First-principles data

When the etch step *MoO2 + *Cl → MoO2Cl(g) (the Mo is an adatom, and takes Cl from the terrace) on Mo(110) with its terrace covered by 5.4 Cl per nm² (1.12 nm² supercell) is calculated with RPBE//r²SCAN+rVV10 (remark: not checked against measurements; a lower path may exist), the activation barrier (from the start of the path) is 0.06 eV.
We ran ωB97M-V/SMD//B3LYP-D4 with 12 explicit outer waters plus a DLPNO-CCSD(T) correction found without them on the replacement of H2O in [CdCl2(H2O)4] by Cl⁻ to form [CdCl3(H2O)3]⁻ in aqueous solution (remark: the same calculation in ωB97M-V/SMD missed its lab check; the method's mean absolute error on like measurements is 2.3 log units) and found that its log10 of the binding constant at 25 °C is 1.6.
When the gas-phase reaction In(iPr-fmd)3 → In(iPr-fmd)2 + iPr-fmd (iPr-fmd: N,N'-diisopropylformamidinato) is calculated with PBE0-D3(BJ), the In-N distance to the leaving ligand in the reactant is 2.261 Å, the total Wiberg-Mayer bond order to the leaving ligand is 0.85, the Bader charge on the leaving ligand in the reactant is -0.61 e and the electronic dissociation energy to unrelaxed fragments is 365 kJ/mol.
We ran PBE0-D3(BJ)//ωB97X-D3(BJ) on the gas-phase electron-impact dissociative ionization BF2(OH) + e⁻ → F⁺ + BF(OH) + 2e⁻ (remark: not checked against measurements) and found that its thermochemical threshold energy at 0 K is 24.49 eV.
We ran LDA on R-stacked bilayer H-MoTe2 in the AbA BcB configuration (layers pressed together at 4 GPa, registry given from bottom to top, anions as capital letters) (remark: not checked against measurements) and found that its interlayer spacing between the facing atomic planes is 2.975 Å, its electrostatic potential step (vacuum above minus below) is -114.4 mV, its interlayer shear mode of rigid layers is 27.9 cm-1, its interlayer breathing mode of rigid layers is 42.4 cm-1, its splitting of the top two valence bands at K is 151 meV and its mean electrostatic potential at the upper layer's atoms minus the lower's is -106.1 mV.
We ran rev-vdW-DF2 on the reaction Si3H8* + Cl* → SiH3SiH2SiH2* + HCl* on Mo/Si-terminated tetragonal MoSi2(110) and found that its Si-H distance in the transition state (breaking bond) is 2.13 Å, its H-Cl distance in the transition state (forming bond) is 1.44 Å, its magnitude of the transition state's imaginary frequency (rigid slab) is 135 cm-1, its net Bader charge on the adsorbate in the transition state is -0.84 e and its zero-point correction to the forward barrier is -0.11 eV.
We ran RPBE on rescaled rev-vdW-DF2 geometries on substitutional Co at a lattice site 0.7 Å below the stepped Ir(211) surface (remark: the same calculation in rev-vdW-DF2 missed its lab check on pure metals) and found that its substitution energy (Co taken from ferromagnetic solid Co, Ir returned to solid Ir) is 0.05 eV and its segregation energy (from the like site 4.6 Å deep, negative if this site is favored) is -0.06 eV.
When wurtzite AlN with Be on 18.8% of the cation sites and compensating vacancies on 6.25% of the N sites (stress-free, one quasi-random Al39Be9N45 cell) is calculated with r2SCAN (remark: not checked against measurements), the lattice constant a is 3.090 Å and the lattice constant c is 4.914 Å.
When the reaction Ru(acac)2(CO)2* → Ru(CH3C(O)CHC(CH2)O)(acac)(CO)2* + H* on Ru(0001) precovered with 5.0 H per nm² (1.59 nm² cell, acac: acetylacetonate) is calculated with harmonic transition-state theory on rev-vdW-DF2 (remark: this method missed its lab check on clean surfaces' barriers; the search may have missed a lower arrangement of the layer; any barrier to entering the layer is left out; may be too fast, as any rise to the separated fragments isn't counted), the log10 of the reaction probability per collision from the gas (300 °C, if the layer doesn't block it) is 0.0.
We ran scalar-relativistic CCSD(T) on an isolated pair of neutral C and Mo atoms (lowest electronic state found, head-on collision, by centre-of-mass energy) (remark: not checked against measurements) and found that its distance of closest approach (at 1 eV) is 1.297 Å, its distance of closest approach (at 3 eV) is 1.254 Å, its distance of closest approach (at 10 eV) is 1.154 Å, its distance of closest approach (at 30 eV) is 1.008 Å, its distance of closest approach (at 100 eV) is 0.809 Å and its distance of closest approach (at 300 eV) is 0.606 Å.
We ran HSE06 + transition-state theory with r²SCAN prefactors on an O vacancy in amorphous Ga-Zn oxide (Ga:Zn = 1:1) (162-atom sample no. 4) (remark: a learned potential made the glass; not checked against measurements; corrected for the glass's own relaxation) and found that its log10 of the defect's diffusivity in cm²/s (charge +2, at 100 °C) is -25.9, its log10 of the defect's diffusivity in cm²/s (charge +2, at 200 °C) is -20.8, its log10 of the defect's diffusivity in cm²/s (charge +2, at 300 °C) is -17.5 and its log10 of the defect's diffusivity in cm²/s (charge +2, at 400 °C) is -15.2.
When copper (Cu) (#225) ((111)[11-2] shear at a constant hydrostatic pressure of 8 GPa, other stress components relaxed, stress and strain relative to the hydrostatic state) is calculated with RPBE (remark: not checked against measurements), the ideal shear strength (first peak of the true stress) is 2.31 GPa and the engineering shear strain at the peak stress is 14 %.
We ran B2GP-PLYP-D3(BJ)//ωB97X-D3(BJ) on the gas-phase dissociative ionization e⁻ + Zr(NEtMe)4 → Zr(NEtMe)3⁺ (rearranged) + NEtMe + 2 e⁻ (remark: not checked against measurements) and found that its thermochemical threshold energy at 0 K is 8.56 eV.
When F on O's site next to a vacancy of O in monoclinic ZrO2 (P21/c) (charge 0, spin 1/2, on the O site with 4 Zr at a mean 2.21 Å and the O site with 3 Zr at a mean 2.09 Å, about C1 symmetry, nucleus: Zr with 6 O at 2.09 to 2.26 Å, 3.34 Å from the atom with the most spin) is calculated with DD-PBE0 on HSE06 geometries (remark: hardly checked against measurements for such a metal; much of the isotropic part may be the PAW potential's error; the isotropic part is numerically unsure by about 3 MHz; the orbital term is left out, and may be large; the isotropic part lacks core polarization), the isotropic ⁹¹Zr hyperfine coupling a is 24.0 MHz.
When a Zn atom (bonded to 4 O; 3.30 Å from the defect) at an O vacancy holding one H (charge +1; as H on metal; the missing O was bonded to 3 In and 1 Zn; nearest metals Zn at 2.0 Å, In at 2.2 Å, In at 2.5 Å, In at 2.5 Å and In at 3.6 Å) in amorphous phase of In-Ga-Zn-O with 3:1:2 cation stoichiometry is calculated with HSE06 on r²SCAN geometries (remark: such values missed their lab check; a learned potential made the glass), the quadrupole coupling C_Q of ⁶⁷Zn is 19.5 MHz.
We ran ωB97M-V//ωB97X-D3(BJ) on the gas-phase dissociation Co(CO)(NO)(CNMe)⁻ → Co(NO)(CNMe)⁻ + CO (CNMe: methyl isocyanide) (remark: not checked against measurements; the double hybrid and the other functionals disagree; spin-contaminated) and found that its dissociation energy at 0 K is 1.18 eV.
When substitutional Pt on the Si site at a perfect 60° dislocation in silicon (Si) (#227) (Burgers vector 1/2⟨110⟩, line along ⟨110⟩, glide plane (111), core structure: glide set, with a 5/7 ring and its core atoms paired along the line, one defect per 15.4 Å of line) is calculated with HSE06 on r²SCAN geometries (remark: not checked against measurements), the most stable charge state (at the core, Fermi level at mid-gap) is 0.00 e, the most stable charge state (in the bulk, Fermi level at mid-gap) is 0.00 e, the transition level above the bulk valence band (+2/+1, in the bulk) is 0.07 eV, the transition level above the bulk valence band (+1/0, in the bulk) is 0.35 eV and the transition level above the bulk valence band (0/-1, in the bulk) is 0.88 eV.
We ran rev-vdW-DF2//r²SCAN+rVV10 on the reaction O-H* + SiMe3Cl → O-SiMe3* + HCl (first ligand exchange) on hydroxyl-covered α-Al2O3(0001) surface bearing 15.3 bridging OH groups nm⁻² (1.37 nm² supercell) (remark: r2SCAN+rVV10 missed its lab check on barriers; a lower path may exist) and found that its activation barrier (from the adsorbed state) is 1.69 eV, its transition-state energy (relative to the separated reactants) is 1.23 eV and its overall barrier (largest rise from any state to a later one, desorption included) is 1.69 eV.
We ran HSE06 on r²SCAN geometries on an O atom (neighbours Zn at 1.95 Å (which has 3 O), Zn at 1.95 Å (4 O), Zn at 1.96 Å (4 O), Zn at 2.18 Å (5 O); 3.51 Å from the defect) at an O vacancy (charge +1; the missing O was bonded to 4 Zn; nearest metals Zn at 2.0 Å, Zn at 2.1 Å, Zn at 2.2 Å, Zn at 3.2 Å and Zn at 3.3 Å) in amorphous phase of In-Ga-Zn-O with 1:1:4 cation stoichiometry (remark: not checked against measurements; a learned potential made the glass; this form is never the stable one in HSE06) and found that its isotropic ¹⁷O hyperfine coupling is -39.3 MHz, its principal ¹⁷O hyperfine value (smallest in size) is -31.2 MHz, its principal ¹⁷O hyperfine value (middle in size) is -31.5 MHz and its principal ¹⁷O hyperfine value (largest in size) is -55.3 MHz.
When the gas-phase reaction GaHBr2 → GaBr2 + H is calculated with ωB97M-V//PBE0-D3(BJ) (remark: not checked against measurements), the bond dissociation enthalpy at 298 K is 313.8 kJ/mol, the Gibbs energy of reaction at 298 K and 1 bar is 279 kJ/mol, the Gibbs energy of reaction at 500 K and 1 bar is 255 kJ/mol and the Gibbs energy of reaction at 700 K and 1 bar is 231 kJ/mol.
We ran PBE0-D3(BJ)/SMD//B3LYP-D4 on the aqueous cleavage of the Si-Si bond of Si(SiH3)(CH3)(OH)-SiH3 (a cluster model of silicon with carbon) by HF2⁻ (3 further explicit waters, etchant at 1 mol/L, associative path) (remark: this method missed its lab check) and found that its Gibbs energy of the product complex relative to the separated reactants (25 °C) is -76.2 kJ/mol.
We ran PBEsol on r²SCAN+rVV10 geometries on anatase TiO2 with 4 interstitial H and 1 Ti vacancy in 8 formula units (most stable of the configurations tested, unstressed, P1 space group, axes in the ideal anatase setting with a ≤ b) (remark: this method missed its lab check) and found that its optical permittivity along a is 6.28, its optical permittivity along b is 5.94 and its optical permittivity along c is 5.25.
When non-polar orthorhombic (Pbcn) Hf0.5Zr0.5O2 with Ti on 18.8% of the cation sites (stress-free, one quasi-random Hf13Zr13Ti6O64 cell) is calculated with HSE06 on r²SCAN+rVV10 geometries (remark: not checked against measurements), the energy relative to the polar Pca21 phase is -38.8 meV per formula unit.
When the dissociation of adsorbed CH3CHCHC into adsorbed CH2CHCHC and H on Rh(211) is calculated with harmonic transition-state theory on optB88-vdW//rev-vdW-DF2 (remark: the same calculation in rev-vdW-DF2 missed its lab check on barriers), the log10 of the forward rate constant in s⁻¹ (200 °C) is 9.4, the log10 of the forward rate constant in s⁻¹ (300 °C) is 9.9, the log10 of the forward rate constant in s⁻¹ (400 °C) is 10.3 and the log10 of the backward rate constant in s⁻¹ (300 °C, per site at unit coverages) is 6.2.